First-principles data

Calculations on a 4-atom Ag cluster on a free monolayer of MoS2, with one top S in 16 missing (lowest form found, unreacted with the surface) with DFT (PBEsol) (remark: the same calculation in r2SCAN+rVV10 missed its lab check) yield an energy per atom relative to the bulk metal of 0.98 eV and a binding energy per atom against free atoms (positive if bound) of 2.11 eV. With RPBE//r2SCAN+rVV10, we obtain for the etch step *HfF4 + HF(g) → *HfF4-F + H (on 1 O) (HF splitting its H-F bond) on amorphous HfO2 with 6.7×10¹⁴ F atoms/cm² (seven-coordinate hafnium site, initial bond distances 1.96, 2.03, 2.03 Å to oxygen and 2.16, 2.18, 2.25, 2.43 Å to fluorine, 1.19 nm² cell) (remark: not checked against measurements; a barrierless path may exist; a higher saddle may lie on the way; one patch of a glass that a learned potential made; one site of one small amorphous model; other bonds change too; the product isn't quite the equation's; the saddle covers only a later part of the step; the saddle covers only part of the step; the surface is metastable, as it has a lower form) a reverse barrier of 0.00 eV. With scalar-relativistic CCSD(T), we obtain for an isolated system of one neutral carbon atom and one neutral hafnium atom (lowest electronic state found, unrestricted calculation) (remark: less sure, as one determinant describes the pair poorly; unlike r2SCAN's) a net number of unpaired spins (1.1 Å apart) of 0.00. With HSE06 hybrid DFT, we obtain for Y_{Si} in zinc-blende Si0.5Ge0.5 (atomically ordered alloy, global-minimum geometry for each charge state q) (remark: not checked against measurements) a lowest principal value of the elastic dipole (positive if it expands the crystal) (charge -1, Fermi level at the valence band top) of 3.6 eV, a middle principal value of the elastic dipole (positive if it expands the crystal) (charge -1, Fermi level at the valence band top) of 8.4 eV and a highest principal value of the elastic dipole (positive if it expands the crystal) (charge -1, Fermi level at the valence band top) of 8.4 eV. With DFT-LDA, we obtain for a (111)-stacked superlattice of perovskite-structured SrTiO3 and SrSnO3 (2 and 2 cation planes in turn, stress-free, space group Pc, pseudocubic axes a ≤ b ≤ c, single domain at 0 K and fixed strain) (remark: the same calculation in r2SCAN+rVV10 missed its lab check; omits the quantum motion that keeps real SrTiO3 non-polar) a lowest principal static permittivity of 31.3, a middle principal static permittivity of 49.5 and a highest principal static permittivity of 60.8. With PBE0-D3(BJ) on r2SCAN+rVV10 geometries, we obtain for the reaction Si-O + NH3 → Si-NH2 + H-O of one molecule with one Si-O bond in SiO2 (amorphous, ordinary density, from bond switching) (site selected as typical, Si–O distance 1.61 Å, first shell of 4 O for the attacked Si and 2 Si for the leaving O, Si–O–Si = 146°) (remark: the same calculation in r2SCAN+rVV10 missed its lab check on reaction energies; the glass is a bond-switching model; other bonds change too) a reaction energy (from the free gas and the empty glass, negative if favourable) of 0.91 eV. Calculations on Al_{C}-H_{i} in diamond (carbon) (charge 0, Cs symmetry, local vibrational mode: the 2nd highest of 2) with HSE06 at r2SCAN's lattice yield a harmonic wavenumber of 2190 cm-1. Calculations on Pnma Rh2Si(010) with one adsorbed H atom per cell (periodic surface cell of 80 Å²) with r2SCAN meta-GGA yield a mean Rh-H bond length between added atoms and the substrate of 1.87 Å. With r2SCAN+rVV10, we obtain for single Ta atom on suspended single-layer 1H-MoS2 with one V_S in the top face (adatom binding site reached from the lower side) (remark: this method missed its lab check) a height above the sheet's mid-plane of -1.70 Å. With HSE06 hybrid DFT, we obtain for interstitial O in amorphous In-Ga-Zn oxide (In:Ga:Zn = 1:3:6) (at a site where it rests at charge 0 as a peroxide ion, with O bonded to Zn at 1.96 Å, Zn at 1.98 Å, and O bonded to Zn at 2.01 Å, Zn at 2.07 Å) (remark: a learned potential made the glass; not checked against measurements, and a related check on crystals missed; one site in one model; includes a lasting rearrangement of the glass) a transition level above valence band (0/-2) of 1.62 eV. With RPBE//rev-vdW-DF2, we obtain for the reaction cyclo[CH(SiCl2)CHCHCHCH]* → (Cp)* + SiCl2* on Si-terminated tetragonal MoSi2(112) (remark: not checked against measurements; the surface itself rearranges) a reaction energy (each species adsorbed separately) of 0.27 eV. Calculations on the gas-phase reaction Zr(NEt2)(OMe)3 → Zr(OMe)3 + NEt2 with a collision-limit estimate on ωB97M-V//PBE0-D3(BJ) (remark: not checked against measurements) yield a log10 of an upper bound on the high-pressure rate constant in s⁻¹ (200 °C) of -18.6, a log10 of an upper bound on the high-pressure rate constant in s⁻¹ (300 °C) of -11.8 and a log10 of an upper bound on the high-pressure rate constant in s⁻¹ (400 °C) of -7.0. Calculations on the reaction F(g) → F(surface) on germanium (100) surface, initially bare with p(2×2) buckled dimers, with 1.6 × 10¹⁴ F atoms/cm² adsorbed (in-plane supercell area: 1.28 nm2) with rev-vdW-DF2//r2SCAN+rVV10 (remark: r2SCAN+rVV10 missed its lab check on metals) yield a mean reaction energy (from zero up to this coverage) of -4.72 eV. With harmonic transition-state theory on RPBE//rev-vdW-DF2, we obtain for SiCl2I* → SiCl2* + I* on C49 TiSi2(021) (Si-terminated, a < c < b setting) a log10 of the backward rate constant in s⁻¹ (300 °C, per site at unit coverages) of 3.0. Calculations on C in place of one Co atom in the top plane of the ferromagnetic Co(0001) surface (C moves off-site on relaxation) with RPBE on rescaled rev-vdW-DF2 geometries (remark: the same calculation in rev-vdW-DF2 missed its lab check on pure metals) yield a substitution energy (C taken from gaseous CH4 minus 2 H2, Co returned to ferromagnetic solid Co) of 3.18 eV and a segregation energy (from the like site 4.0 Å deep, negative if this site is favored) of -0.59 eV. Calculations on an O vacancy near the interface of amorphous SiO2 on amorphous InGaZnO4 (model 2) (5.7 Å into the amorphous SiO2 from interface 2) with HISS (remark: one site in one model; shallow levels aren't counted) yield a stable charge with the Fermi level at the VBM of amorphous InGaZnO4 of 2 e and a stable charge with the Fermi level at the CBM of amorphous InGaZnO4 of 0.00 e. Calculations on SiCl2F2* ⟶ SiCl2F* + F* at the Si-terminated (011) facet of PtSi (lattice constants b < a < c) with harmonic transition-state theory on RPBE//rev-vdW-DF2 (remark: the reactant is unbound in this method, so this means little) yield a log10 of the forward rate constant in s⁻¹ (200 °C) of 1.7, a log10 of the forward rate constant in s⁻¹ (300 °C) of 3.6 and a log10 of the forward rate constant in s⁻¹ (400 °C) of 4.9. With optB88-vdW//rev-vdW-DF2, we obtain for the reaction CH3CH2CH2C* → CH3CH2CHC* + H* on Ir(211) (remark: not checked against measurements) a reaction energy (each species adsorbed separately) of -0.25 eV. Calculations on an isolated system of one neutral yttrium atom and one neutral barium atom (putative electronic ground state) with scalar-relativistic r2SCAN yield a highest occupied orbital energy (1.4 Å apart) of -3.67 eV, a highest occupied orbital energy (1.5 Å apart) of -3.38 eV, a highest occupied orbital energy (1.6 Å apart) of -3.26 eV, a highest occupied orbital energy (1.8 Å apart) of -2.77 eV, a highest occupied orbital energy (2 Å apart) of -2.43 eV and a highest occupied orbital energy (2.2 Å apart) of -2.33 eV. Calculations on the reaction O-H* + AlMe2(OiPr) → O-AlMe(OiPr)* + CH4 (AlMe2(OiPr) = isopropoxodimethylaluminium) on TiN(111) capped by 1 ML O in the next-layer N positions, with one in three O bearing H (0.93 nm² periodic slab model) with optB88-vdW//r2SCAN+rVV10 (remark: not checked against measurements) yield a reaction energy (from the separated reactants to the separated products) of -2.97 eV. With ωB97M-V//ωB97X-D3(BJ), we obtain for gaseous Sn(OH)(OiPr) (name: hydroxo(isopropoxo)tin) a Sn 5p share of the extra electron's orbital in the relaxed anion of 90 %, a O 2p share of the extra electron's orbital in the relaxed anion of 6 % and a root-mean-square radius of the extra electron's orbital in the relaxed anion of 2.2 Å. Calculations on wurtzite ZnO with 4.17% Cd on the cation sublattice (zero stress, one Zn46Cd2O48 special quasirandom structure (SQS)) with r2SCAN meta-GGA (remark: not checked against measurements) yield a lattice constant a of 3.251 Å and a lattice constant c of 5.233 Å. Calculations on an SnS-type monolayer of GeS (at -1% biaxial strain, relaxed from a polar start) with r2SCAN+rVV10 (remark: not checked against measurements) yield a 2D stress along the armchair axis (positive if tensile) of -0.41 N/m and a 2D stress along the zigzag axis (positive if tensile) of -0.77 N/m. With r2SCAN+rVV10, we obtain for the reaction AlMe3 → AlMe2* + Me* (dissociative adsorption) on Ru(0001), with a quarter layer of O in hcp hollows (2×2) (1.01 nm² cell) a zero-point correction to the reaction energy (from the separated reactants to the product) of 0.02 eV. With rev-vdW-DF2, we obtain for Ta(HCl)(NH) adsorbed on the nitrogen-terminated (10-11) face of epsilon-phase TaN (remark: some starts fell apart, so it may be short-lived) a shortest bond from adsorbate Ta to surface N of 2.03 Å, a shortest bond from adsorbate Ta to surface Ta of 2.85 Å, a shortest bond from adsorbate N to surface Ta of 2.13 Å, a Ta-Cl bond length within the adsorbate of 2.69 Å, a Cl-H bond length within the adsorbate of 1.34 Å and a Ta-N bond length within the adsorbate of 1.94 Å. With r2SCAN+rVV10, we obtain for the reaction As (adatom) + Ge (top layer) → As (top layer) + Ge (adatom) (an adatom's exchange into the top layer) on clean Ge(001)-(2×1) (2.56 nm² simulation cell) (remark: not checked against measurements) an activation barrier of 0.97 eV and a reverse barrier of 1.00 eV. With scalar-relativistic r2SCAN, we obtain for an isolated neutral Te–Te atom pair (lowest electronic state found, unrestricted calculation) a net number of unpaired spins (1.4 Å apart) of 2, a net number of unpaired spins (1.5 Å apart) of 2, a net number of unpaired spins (1.6 Å apart) of 2, a net number of unpaired spins (1.8 Å apart) of 2, a net number of unpaired spins (2 Å apart) of 2 and a net number of unpaired spins (2.2 Å apart) of 2. Calculations on an N atom (in C12H30HfN3; bonded to 2 C and Hf; one of 3 alike) of the adsorbed product of the step Si-H* + Hf(NEt2)4 → Si-Hf(NEt2)3* + HNEt2 on silicon (100) surface in the 2×1 reconstruction with one hydrogen atom bonded to each dimer atom (surface coverage 0.85 nm⁻²) with HSE06 ΔSCF on r2SCAN+rVV10 geometries (remark: its lab check passed, but had no case like this; the product may have lower forms) yield a core-level N 1s binding energy (from the vacuum level of the adsorbate-free surface, calibrated to one measured line) of 402.64 eV. With RPBE ΔSCF on r2SCAN+rVV10 geometries, we obtain for a surface W atom (bonded to 10 W, and to C of the adsorbate; 0.1 Å above the adsorbate-free surface's top heavy atom) beside intact adsorbed 1,3-dimethylimidazol-2-ylidene on uncovered (110) face of tungsten (surface coverage 0.88 nm⁻²) (remark: its lab check passed, but had no case like this) a core-level W 4f7/2 binding energy (from the Fermi level, calibrated to one measured line) of 31.18 eV and a core-level W 4f7/2 binding-energy shift (relative to the substrate's own line) of -0.22 eV. With r2SCAN-D4//ωB97X-D3(BJ), we obtain for gaseous Ru(O)H⁻ (triplet, anion of: hydridooxoruthenium) (remark: a ground state's spin is unsure) an electronic energy of the quintet relative to the triplet of 0.32 eV. Calculations on the gas-phase ion-pair formation e⁻ + InMe3(OH2) → InMe2(OH2)⁺ + CH3⁻ + e⁻ with r2SCAN-D4//ωB97X-D3(BJ) (remark: not checked against measurements) yield a thermochemical threshold energy at 0 K of 7.87 eV. With PBEsol on rescaled r2SCAN geometries, we obtain for the Ti-F pair (Ti on Al's site and interstitial F) in copper dialuminide (I4/mcm) (θ phase structure, 96-site supercell, 1.90 Å apart, sharing no host neighbours, F beside 1 Al) (remark: not checked against measurements; the interaction reaches far, so further shells and periodic images may matter) a binding energy (positive if they attract) of -0.330 eV.